Simulation summary

When Fe3Nb3SO11 (P1, #1) (middle dopant pair) is calculated with DFT (r2SCAN) (remark: not the ground state), the largest spin moment on one atom is 4.113 μB.

We ran r²SCAN+rVV10 on orthorhombic perovskite ScVO3 and found that its volume is 10.1 Å³/atom.